Calculated properties

[ωB97X-D3(BJ)] Rh(CH₂CHCH₂)₃ + TiCl₄ → Rh(CH₂CHCH₂)₂Cl + Ti(CH₂CHCH₂)Cl₃ ligand-exchange transition state in the gas phase, 2-step reaction in the singlet state, step 1: Ti–C distance (bond formed in the reaction) = 2.21 Å, bond order (Mayer) of the Ti–C bond formed on going from reactants to products = 0.86
[HSE] 4H-SiC [P6₃mc], Be–Mg defect pair (Be_Si–Mg_Si), Si(h)–Si(h) pair, M = 2 μB (q = 0), M = 1 μB (q = -1), metastable at q = -1 (remark: the spin is unsure; such energies were too low in their lab check): vertical emission energy for radiative electron capture at charge state 0 = 2.12 eV, vertical optical transition energy for electron ionization at q = -1 = 2.74 eV, vertical emission energy for recombination of a valence band hole with the defect in charge state -1 = 0.40 eV, E_abs for hole photoemission to the valence band from q = 0 (vertical) = 1.03 eV